Relaxed structures from a DFT study of CH2CNH adsorbed on Pt(111)

They can include metastable forms and reference structures, such as a clean host or a free molecule. Learned potentials proposed many of the starting structures, and made any amorphous part.

A slab (C2H3NPt76), relaxed in rev-vdW-DF2 with the first 38 atoms held:
82
Lattice="12.1874 0 0 -6.0937 10.5546 0 0 0 22.5" pbc="T T F"
Pt 0 0 6
Pt 4.811 0.555 6
Pt 9.622 1.111 6
Pt 2.245 1.667 6
Pt 7.056 2.222 6
Pt -0.321 2.777 6
Pt 4.49 3.333 6
Pt 9.301 3.889 6
Pt 1.924 4.444 6
Pt 6.735 5 6
Pt -0.641 5.555 6
Pt 4.169 6.111 6
Pt -3.207 6.666 6
Pt 1.604 7.222 6
Pt 6.414 7.777 6
Pt -0.962 8.333 6
Pt 3.849 8.888 6
Pt -3.528 9.444 6
Pt 1.283 9.999 6
Pt 3.207 0.37 8.283
Pt 8.018 0.926 8.283
Pt 0.641 1.481 8.283
Pt 5.452 2.037 8.283
Pt 10.263 2.592 8.283
Pt 2.886 3.148 8.283
Pt 7.697 3.703 8.283
Pt 0.321 4.259 8.283
Pt 5.132 4.814 8.283
Pt -2.245 5.37 8.283
Pt 2.566 5.925 8.283
Pt 7.377 6.481 8.283
Pt 0 7.036 8.283
Pt 4.811 7.592 8.283
Pt -2.566 8.147 8.283
Pt 2.245 8.703 8.283
Pt -5.132 9.258 8.283
Pt -0.321 9.814 8.283
Pt 4.49 10.369 8.283
Pt 6.396 0.747 10.537
Pt 8.661 2.404 10.537
Pt 6.082 3.506 10.534
Pt 3.532 4.627 10.529
Pt 8.347 5.173 10.534
Pt 0.957 5.745 10.528
Pt 5.774 6.291 10.522
Pt -1.607 6.848 10.529
Pt 3.212 7.412 10.531
Pt -4.171 7.96 10.535
Pt 0.638 8.527 10.533
Pt -1.928 9.635 10.531
Pt 2.89 10.191 10.536
Pt 1.603 0.199 10.568
Pt 11.246 1.309 10.609
Pt 3.8 1.849 10.601
Pt 1.281 2.958 10.569
Pt -1.264 4.045 10.589
Pt 5.466 9.102 10.575
Pt 4.81 0.569 12.844
Pt 9.604 1.12 12.819
Pt 7.05 2.233 12.834
Pt 4.507 3.349 12.849
Pt 9.28 3.905 12.844
Pt 1.962 4.522 12.786
Pt 6.738 4.988 12.827
Pt -0.653 5.644 12.835
Pt 4.176 6.117 12.828
Pt -3.205 6.663 12.836
Pt 1.594 7.259 12.827
Pt 6.422 7.695 12.828
Pt -0.961 8.362 12.831
Pt 3.806 8.869 12.833
Pt -3.498 9.425 12.805
Pt 1.272 10.02 12.829
Pt 6.067 10.371 12.89
Pt 2.255 1.708 12.986
Pt -0.345 2.943 12.981
C 0.91 1.675 14.508
N 0.393 0.481 14.769
C 0.339 2.903 15.015
H 1.005 3.746 15.22
H 11.851 0.43 15.49
H -0.509 2.81 15.707

A slab (C2H3NPt76), relaxed in rev-vdW-DF2 with the first 38 atoms held:
82
Lattice="12.1874 0 0 -6.0937 10.5546 0 0 0 22.5" pbc="T T F"
Pt 0 0 6
Pt 4.811 0.555 6
Pt 9.622 1.111 6
Pt 2.245 1.667 6
Pt 7.056 2.222 6
Pt -0.321 2.777 6
Pt 4.49 3.333 6
Pt 9.301 3.889 6
Pt 1.924 4.444 6
Pt 6.735 5 6
Pt -0.641 5.555 6
Pt 4.169 6.111 6
Pt -3.207 6.666 6
Pt 1.604 7.222 6
Pt 6.414 7.777 6
Pt -0.962 8.333 6
Pt 3.849 8.888 6
Pt -3.528 9.444 6
Pt 1.283 9.999 6
Pt 3.207 0.37 8.283
Pt 8.018 0.926 8.283
Pt 0.641 1.481 8.283
Pt 5.452 2.037 8.283
Pt 10.263 2.592 8.283
Pt 2.886 3.148 8.283
Pt 7.697 3.703 8.283
Pt 0.321 4.259 8.283
Pt 5.132 4.814 8.283
Pt -2.245 5.37 8.283
Pt 2.566 5.925 8.283
Pt 7.377 6.481 8.283
Pt 0 7.036 8.283
Pt 4.811 7.592 8.283
Pt -2.566 8.147 8.283
Pt 2.245 8.703 8.283
Pt -5.132 9.258 8.283
Pt -0.321 9.814 8.283
Pt 4.49 10.369 8.283
Pt 1.618 0.171 10.538
Pt 6.423 0.704 10.529
Pt 11.239 1.285 10.53
Pt 3.868 1.839 10.531
Pt 8.667 2.375 10.53
Pt 1.31 2.958 10.538
Pt -1.261 4.059 10.53
Pt 8.356 5.173 10.545
Pt 0.972 5.724 10.541
Pt 0.649 8.472 10.537
Pt 5.473 9.062 10.545
Pt -1.913 9.601 10.538
Pt 2.898 10.151 10.522
Pt 6.122 3.51 10.575
Pt 3.563 4.638 10.59
Pt 5.793 6.287 10.573
Pt -1.641 6.82 10.627
Pt 3.235 7.364 10.582
Pt -4.157 7.939 10.554
Pt 0.021 0.037 12.838
Pt 4.841 0.499 12.836
Pt 9.656 1.064 12.835
Pt 2.276 1.637 12.834
Pt 7.093 2.088 12.839
Pt -0.273 2.754 12.837
Pt 4.49 3.241 12.841
Pt 9.385 3.785 12.793
Pt 6.777 4.788 12.823
Pt 6.385 7.897 12.823
Pt 3.837 8.891 12.825
Pt -3.483 9.43 12.822
Pt 1.309 9.934 12.83
Pt 1.964 4.404 12.85
Pt -0.557 5.498 12.86
Pt 1.639 7.183 12.857
Pt -0.915 8.3 12.851
Pt 4.2 6.05 13.022
Pt -3.099 6.6 12.965
C 6.47 6.614 14.302
N 7.681 6.039 14.458
C 5.173 6.278 14.909
H 7.873 5.457 15.283
H 4.681 7.122 15.407
H 5.138 5.346 15.49

A slab (C2H3NPt76), relaxed in rev-vdW-DF2 with the first 38 atoms held:
82
Lattice="12.1874 0 0 -6.0937 10.5546 0 0 0 22.5" pbc="T T F"
Pt 0 0 6
Pt 4.811 0.555 6
Pt 9.622 1.111 6
Pt 2.245 1.667 6
Pt 7.056 2.222 6
Pt -0.321 2.777 6
Pt 4.49 3.333 6
Pt 9.301 3.889 6
Pt 1.924 4.444 6
Pt 6.735 5 6
Pt -0.641 5.555 6
Pt 4.169 6.111 6
Pt -3.207 6.666 6
Pt 1.604 7.222 6
Pt 6.414 7.777 6
Pt -0.962 8.333 6
Pt 3.849 8.888 6
Pt -3.528 9.444 6
Pt 1.283 9.999 6
Pt 3.207 0.37 8.283
Pt 8.018 0.926 8.283
Pt 0.641 1.481 8.283
Pt 5.452 2.037 8.283
Pt 10.263 2.592 8.283
Pt 2.886 3.148 8.283
Pt 7.697 3.703 8.283
Pt 0.321 4.259 8.283
Pt 5.132 4.814 8.283
Pt -2.245 5.37 8.283
Pt 2.566 5.925 8.283
Pt 7.377 6.481 8.283
Pt 0 7.036 8.283
Pt 4.811 7.592 8.283
Pt -2.566 8.147 8.283
Pt 2.245 8.703 8.283
Pt -5.132 9.258 8.283
Pt -0.321 9.814 8.283
Pt 4.49 10.369 8.283
Pt 11.226 1.289 10.537
Pt 8.648 2.401 10.537
Pt 1.286 2.954 10.528
Pt 6.093 3.518 10.543
Pt -1.286 4.068 10.537
Pt 3.533 4.622 10.536
Pt 8.338 5.192 10.538
Pt 0.963 5.734 10.539
Pt 5.784 6.303 10.54
Pt -1.603 6.85 10.535
Pt 3.211 7.404 10.539
Pt 0.644 8.517 10.534
Pt 5.456 9.072 10.541
Pt 2.878 10.184 10.537
Pt 1.616 0.171 10.569
Pt 6.385 0.734 10.581
Pt 3.86 1.835 10.569
Pt -4.15 7.992 10.582
Pt -1.922 9.635 10.572
Pt -0.005 0.012 12.833
Pt 9.616 1.12 12.83
Pt 2.22 1.706 12.813
Pt 7.053 2.225 12.841
Pt -0.329 2.788 12.829
Pt 4.492 3.351 12.836
Pt 9.301 3.889 12.83
Pt 1.93 4.455 12.83
Pt 6.737 5.003 12.834
Pt -0.639 5.55 12.831
Pt 4.174 6.122 12.83
Pt -3.205 6.661 12.831
Pt 1.615 7.224 12.829
Pt 6.419 7.784 12.836
Pt -0.936 8.305 12.81
Pt 3.859 8.895 12.831
Pt 1.296 9.999 12.835
Pt 4.804 0.553 13.012
Pt -3.513 9.45 12.996
C 4.292 0.207 14.955
C -2.989 9.861 14.965
H -2.752 8.902 15.449
H -3.849 10.35 15.446
H 5.705 1.3 15.755
N 4.9 0.69 15.935

A slab (C2H3NPt76), relaxed in rev-vdW-DF2 with the first 38 atoms held:
82
Lattice="12.1874 0 0 -6.0937 10.5546 0 0 0 22.5" pbc="T T F"
Pt 0 0 6
Pt 4.811 0.555 6
Pt 9.622 1.111 6
Pt 2.245 1.667 6
Pt 7.056 2.222 6
Pt -0.321 2.777 6
Pt 4.49 3.333 6
Pt 9.301 3.889 6
Pt 1.924 4.444 6
Pt 6.735 5 6
Pt -0.641 5.555 6
Pt 4.169 6.111 6
Pt -3.207 6.666 6
Pt 1.604 7.222 6
Pt 6.414 7.777 6
Pt -0.962 8.333 6
Pt 3.849 8.888 6
Pt -3.528 9.444 6
Pt 1.283 9.999 6
Pt 3.207 0.37 8.283
Pt 8.018 0.926 8.283
Pt 0.641 1.481 8.283
Pt 5.452 2.037 8.283
Pt 10.263 2.592 8.283
Pt 2.886 3.148 8.283
Pt 7.697 3.703 8.283
Pt 0.321 4.259 8.283
Pt 5.132 4.814 8.283
Pt -2.245 5.37 8.283
Pt 2.566 5.925 8.283
Pt 7.377 6.481 8.283
Pt 0 7.036 8.283
Pt 4.811 7.592 8.283
Pt -2.566 8.147 8.283
Pt 2.245 8.703 8.283
Pt -5.132 9.258 8.283
Pt -0.321 9.814 8.283
Pt 4.49 10.369 8.283
Pt 1.607 0.185 10.541
Pt 6.397 0.749 10.526
Pt 11.213 1.305 10.516
Pt 8.645 2.415 10.533
Pt 6.079 3.534 10.542
Pt -1.286 4.076 10.531
Pt 3.536 4.647 10.547
Pt 8.329 5.186 10.538
Pt 0.963 5.73 10.54
Pt -1.607 6.848 10.538
Pt 3.205 7.405 10.542
Pt 0.638 8.517 10.532
Pt 5.452 9.059 10.547
Pt 2.88 10.185 10.536
Pt 3.812 1.861 10.604
Pt 1.299 2.942 10.594
Pt 5.787 6.342 10.619
Pt -4.183 7.957 10.557
Pt -1.935 9.622 10.554
Pt 12.074 0.031 12.742
Pt 4.844 0.565 12.83
Pt 9.573 1.145 12.829
Pt 7.043 2.237 12.834
Pt -0.356 2.821 12.826
Pt 4.492 3.362 12.844
Pt 9.286 3.901 12.837
Pt 1.92 4.47 12.843
Pt -0.638 5.561 12.839
Pt -3.196 6.642 12.824
Pt 1.605 7.233 12.836
Pt -0.925 8.316 12.835
Pt 3.801 8.896 12.832
Pt -3.45 9.421 12.829
Pt 1.271 10.014 12.831
Pt 6.734 5.015 12.85
Pt 4.165 6.13 12.863
Pt 2.223 1.67 13.021
Pt 6.406 7.814 13.077
C -4.483 9.872 14.449
N 1.684 0.59 14.765
C 6.913 8.726 14.943
H 1.13 0.965 15.544
H 7.528 7.973 15.454
H 6.007 8.989 15.507

A slab (C2H3NPt76), relaxed in rev-vdW-DF2 with the first 38 atoms held:
82
Lattice="12.1874 0 0 -6.0937 10.5546 0 0 0 22.5" pbc="T T F"
Pt 0 0 6
Pt 4.811 0.555 6
Pt 9.622 1.111 6
Pt 2.245 1.667 6
Pt 7.056 2.222 6
Pt -0.321 2.777 6
Pt 4.49 3.333 6
Pt 9.301 3.889 6
Pt 1.924 4.444 6
Pt 6.735 5 6
Pt -0.641 5.555 6
Pt 4.169 6.111 6
Pt -3.207 6.666 6
Pt 1.604 7.222 6
Pt 6.414 7.777 6
Pt -0.962 8.333 6
Pt 3.849 8.888 6
Pt -3.528 9.444 6
Pt 1.283 9.999 6
Pt 3.207 0.37 8.283
Pt 8.018 0.926 8.283
Pt 0.641 1.481 8.283
Pt 5.452 2.037 8.283
Pt 10.263 2.592 8.283
Pt 2.886 3.148 8.283
Pt 7.697 3.703 8.283
Pt 0.321 4.259 8.283
Pt 5.132 4.814 8.283
Pt -2.245 5.37 8.283
Pt 2.566 5.925 8.283
Pt 7.377 6.481 8.283
Pt 0 7.036 8.283
Pt 4.811 7.592 8.283
Pt -2.566 8.147 8.283
Pt 2.245 8.703 8.283
Pt -5.132 9.258 8.283
Pt -0.321 9.814 8.283
Pt 4.49 10.369 8.283
Pt 1.601 0.183 10.529
Pt 6.42 0.737 10.535
Pt 3.852 1.852 10.536
Pt 1.283 2.961 10.538
Pt 6.105 3.51 10.537
Pt -1.279 4.067 10.542
Pt 3.534 4.639 10.537
Pt 8.346 5.168 10.538
Pt 0.974 5.744 10.537
Pt 5.778 6.291 10.542
Pt -1.601 6.844 10.538
Pt -4.172 7.957 10.538
Pt 0.649 8.513 10.535
Pt -1.923 9.624 10.538
Pt 11.212 1.291 10.57
Pt 8.68 2.376 10.579
Pt 3.226 7.437 10.585
Pt 5.441 9.069 10.568
Pt 2.899 10.186 10.572
Pt 0.05 0.005 12.811
Pt 4.814 0.565 12.828
Pt 2.262 1.674 12.83
Pt 7.056 2.23 12.834
Pt -0.302 2.787 12.835
Pt 4.496 3.339 12.831
Pt 9.311 3.887 12.841
Pt 1.939 4.451 12.831
Pt 6.748 5.001 12.831
Pt -0.633 5.553 12.832
Pt 4.182 6.111 12.838
Pt -3.194 6.664 12.83
Pt 1.609 7.218 12.833
Pt 6.432 7.774 12.834
Pt -0.961 8.33 12.829
Pt -3.511 9.442 12.83
Pt 1.257 9.996 12.81
Pt 9.63 1.103 13.014
Pt 3.852 8.899 12.999
C 9.706 0.49 14.957
C 3.798 9.567 14.967
H 4.754 9.296 15.439
H 2.953 9.064 15.461
H 9.479 2.262 15.758
N 9.604 1.259 15.938
